Compound	Space group	Case	Theory	Remark	Result
Ca2SiB2O7	P-421m	Li on Ca's site, in the growth that favours it most	r2SCAN with HSE06 band edges	further charges may be stable	formation energy with Fermi level at valence band top (charge +1) 2.21 eV; formation energy with Fermi level at valence band top (charge 0) 1.57 eV; formation energy with Fermi level at valence band top (charge -1) 3.58 eV
3R-MoSe2	R3m	F on Se's site, site 3a at 0 0 0.25	DD-RSH-CAM	-	transition level above valence band (+1/0) 0.66 eV; transition level below conduction band (+1/0) 0.71 eV
Cr3Ga	Pm-3n	(110) surface, ending in half a plane of Ga over 2 Cr	r2SCAN meta-GGA	-	moment within spheres of topmost atoms (Cr) 3.46 μB
S4I2O15	P1	-	r2SCAN+rVV10	-	formation energy -1.01 eV/atom